[B2GP-PLYP-D3(BJ)//ωB97X-D3(BJ)] gas-phase H⁺ formation via e⁻ + WH → W + H⁺ + 2e⁻ (remark: not checked against measurements; a ground state's spin is unsure): 0 K thermochemical threshold energy = 16.43 eV
[r2SCAN+rVV10//rev-vdW-DF2] the reaction CoH(PF3)2* → Co(PF3)2* + H* on Al/Co-terminated CoAl(110) (remark: this method puts whole depositions too far uphill; the slab's lower magnetic state isn't used): energy of reaction with all species adsorbed separately = -0.22 eV
[RPA+rSE@PBEsol//r2SCAN+rVV10] CO adsorbed on Si(111), with one H on each top Si atom, coverage 0.87 per nm², intact (remark: not checked against measurements): E_ads (negative for stable adsorption) = -0.07 eV
[transition-state theory on rev-vdW-DF2//r2SCAN+rVV10] methylated amorphous SiO2 with 2.8 Si-CH3/nm² and 1.4 OH/nm² (model of SiOCH), WCl5 adsorbed, 1.45 nm² cell (remark: not checked against measurements; one patch of a glass that a learned potential made; the slab may have a lower form): activation energy of non-dissociative desorption at 250 °C (Arrhenius) = 0.64 eV, common logarithm of k_des in s⁻¹ for the molecularly adsorbed species leaving intact at 150 °C = 10.0, common logarithm of k_des in s⁻¹ for the molecularly adsorbed species leaving intact at 250 °C = 11.4, common logarithm of k_des in s⁻¹ for the molecularly adsorbed species leaving intact at 350 °C = 12.4, common logarithm of k_des in s⁻¹ for the molecularly adsorbed species leaving intact at 450 °C = 13.1
[transition-state theory on r2SCAN+rVV10 (no better than guessing on published processes)] pristine Ru(0001) against a methylated amorphous SiO2 model of SiOCH bearing 2.8 Si-CH3 and 1.4 OH groups per nm², initial uptake of bis(ethylcyclopentadienyl)ruthenium after the inhibitor benzaldehyde (100 Pa; a layer with a one-molecule gap in each cell wherever it stays), precursor at 10 Pa (remark: this method missed its lab check on sticking probabilities; first steps on ideal surfaces, not a film's selectivity; one patch of a glass that a learned potential made; the slab may have a lower form; this approach missed its lab check on selectivity; uptake on Ru(0001) may be too high; uptake on SiOCH is rough): log10 of the uptake selectivity for Ru(0001) over SiOCH (ratio of rates) at 250 °C = 18.6, log10 of the uptake selectivity for Ru(0001) over SiOCH (ratio of rates) at 350 °C = 15.6
[r2SCAN] Cu (copper) (Fm-3m, No. 225), cleavage along the (100) plane (remark: this method missed its lab check; leaves out plastic flow and lattice trapping): Griffith K_Ic for the least tough crack-front direction = 0.73 MPa m^0.5, maximum Griffith mode-I fracture toughness over crack-front directions = 0.78 MPa m^0.5
[ωB97M-V//ωB97X-D3(BJ)] gaseous SiCl3(dmae), name: trichloro(2-dimethylaminoethoxy)silane: cation relaxation energy (E_relaxed − E_neutral geometry) = -0.90 eV
[r2SCAN+rVV10] layered hexagonal (held flat) ZnO with Ti on 2.08% of the cation sites and compensating vacancies on 2.08% of the cation sites, stress-free, one quasi-random Zn46TiO48 cell: mean net Bader charge of Zn = 1.31 e, mean net Bader charge of Ti = 2.26 e, mean net Bader charge of O = -1.30 e
[CCSD(T)//ωB97X-D3(BJ)] gaseous RuO3F, name: fluorotrioxoruthenium (remark: not checked against measurements): vertical EA = 2.74 eV, adiabatic electron affinity (EA_a) = 3.35 eV
[LAK with a full core hole on r2SCAN geometries] amorphous InGaZnO4 (cooled at 270 K/ps), O atom (of a hydroxyl; neighbours Zn at 1.98 Å (which has 4 O), Zn at 1.99 Å (5 O), In at 2.13 Å (5 O); H at 1.030 Å; 1.03 Å from the defect) at interstitial H (charge +1; as a hydroxyl; nearest metals Zn at 2.4 Å, Zn at 2.5 Å, Zn at 2.6 Å, Ga at 2.6 Å and In at 2.6 Å), 1 eV broadening, energy scale calibrated to ZnO's measured peak (remark: such values missed their lab check; a learned potential made the glass): O K-edge XANES onset energy at σ = 0.25 Mb = 533.43 eV, center of mass of the O K-edge XAS spectrum between 528 and 548 eV = 540.02 eV, oxygen K-edge absorption peak energy (1st of 2 peaks) = 540.7 eV, energy of the 2nd of 2 peaks in the O K-edge XANES = 546.6 eV
[r2SCAN] beta-silicon nitride (P6_3/m, No. 176), complex formed by a carbon substitutional on silicon and a phosphorus substitutional on silicon, charge 0, C1 symmetry, local vibrational mode: the 2nd highest of 4, mostly of atoms other than the defect's P and C, in a phonon gap: fraction of the mode's kinetic energy on an N atom 1.69 Å from the defect's P (largest fraction among 3 such atoms) = 0.17, fractional contribution to the mode's kinetic energy from the 2nd largest contributor of 3 nitrogen atoms 1.69 Å from the defect's phosphorus = 0.15, squared amplitude of the normalised mass-weighted eigenvector on one N atom at a distance of 1.46 Å from the defect C = 0.13, mode kinetic energy fraction on the defect P = 0.08, fractional contribution to the mode kinetic energy from a Si atom in the neighbourhood of the defect = 0.03, fraction of the mode's kinetic energy on an N atom 1.69 Å from the defect's P (3rd largest fraction among 3 such atoms) = 0.03
[r2SCAN] non-crystalline Ga2O3, O atom (bonded to 3 Ga; 3.12 Å from the defect) at an O vacancy holding one H (charge +1; as H on metal; the missing O was bonded to 3 Ga; nearest metals Ga at 1.8 Å, Ga at 2.0 Å, Ga at 2.9 Å, Ga at 3.0 Å and Ga at 3.4 Å) (remark: not checked against measurements; a learned potential made the glass; without the cell's charged background, about 0.2 eV higher per unit of positive charge; with the core hole its sign may differ): ΔEB(O 1s, initial state) with respect to the pristine-film O average = 0.90 eV, initial-state O 1s core-level binding energy shift relative to the same atom in the defect-free structure = 0.26 eV
[RPBE on rescaled r2SCAN geometries] Al (aluminum) (Fm-3m, No. 225), cleavage along the (211) plane, cut between atomic planes 0.81 Å apart (remark: not checked against measurements): relaxed work of separation W_sep in the 1×1 surface cell (both surfaces combined) = 1.748 J m⁻², rigid W_sep (both faces together, unrelaxed) = 1.79 J m⁻², maximum traction under rigid separation (estimated at the r2SCAN peak-traction opening) = 11.1 GPa
[r2SCAN on HSE06 geometries] rutile SnO2 (P42/mnm), N on O's site, charge +3, spin 1, about C1 symmetry, nucleus: Sn with 6 O at 1.96 to 2.30 Å, 3.15 Å from the atom with the most spin (remark: this charge is never the stable one): local spin population from Voronoi analysis = 0.009 electrons
[RPBE ΔSCF on r2SCAN+rVV10 geometries] clean CoSi2(111) surface with Si–Co–Si trilayer termination, surface Co atom (bonded to H and 7 Si; 0.5 Å below the adsorbate-free surface's top heavy atom) beside reacted SiH4 (split into SiH3 (on Co) and H (on Co and Si)), coverage 0.91 per nm² (remark: its lab check passed, but had no case like this; other products may be lower): ΔEB(Co 2p3/2) relative to the substrate line = -0.12 eV
[B3LYP-D4/C-PCM with no outer waters] [Sn(C3H4N2)(H2O)3]2+ cation in aqueous media, distorted seesaw, singlet, ligand bound by 1 ring N, protonated at ring N; ligand, in any protonation state: pyrazole: Sn–N(ring) bond length = 2.270 Å, shortest Sn–OH2 bond length = 2.326 Å, max. tin–water bond length r(Sn–Ow) = 2.472 Å